{"compound": "RuCoSnAl", "space_group": "P4mm", "method": "DFT-PBE", "density of states N(E) averaged over approximately EF ± 0.2 eV [states/eV per atom]": 0.364, "spin polarization near the Fermi level [%]": 4.08, "maximum site-projected spin moment [μ_B]": 0.496}
{"compound": "WCrN₂", "space_group": "P3m1", "system": "at the lattice parameters of WMoN₂", "method": "DFT-PBE", "average nearest-neighbour interatomic distance [Å]": 1.992, "⟨d⟩ from the Cr site to its 4 NNs [Å]": 1.930}
{"compound": "ordered In₀.₂₅Ga₀.₇₅As", "space_group": "Cc", "method": "PBE+D4", "remark": "doubtful: it includes the strain energy of another functional's geometry", "energy difference ΔE with respect to the Cm arrangement having 42% dissimilar-atom pairs [meV per atom]": -2.716}
{"compound": "TaNbVN₃", "space_group": "P3m1", "system": "+2% strain along [11̄00], no Poisson relaxation", "method": "DFT (LDA)", "density of states N(E) averaged over approximately EF ± 0.2 eV [states/eV per atom]": 0.134, "ΔE vs. the undeformed cell [meV per atom]": 7.444, "longitudinal stress in uniaxial tension (+) or compression (−) [GPa]": 12.25}
{"compound": "GaAl5P6", "space_group": "Pm", "system": "on the lattice of GaAl5As6", "method": "r²SCAN+rVV10", "theoretical bandgap [eV]": 2.0}
{"compound": "ordered Mg₀.₄Zn₀.₆O", "space_group": "Imm2", "system": "-0.5% biaxial strain parallel to (010)", "method": "DFT-PBEsol", "a-axis length [Å]": 3.217, "length of lattice vector b [Å]": 16.16, "lattice constant c [Å]": 4.537, "ρ [g/cc]": 4.572, "average nearest-neighbour interatomic distance [Å]": 1.967, "shortest Zn–neighbor distance in the first coordination shell [Å]": 1.967}
{"compound": "Ga4NAs3", "space_group": "Cmmm", "method": "DFT-PBEsol", "theoretical bandgap [eV]": 0.0}
{"compound": "TiCo", "space_group": "Pm3̄m", "system": "+0.75% biaxial strain parallel to (001)", "method": "PET-OMat-S (machine-learned potential)", "mean atomic volume [A^3/atom]": 13}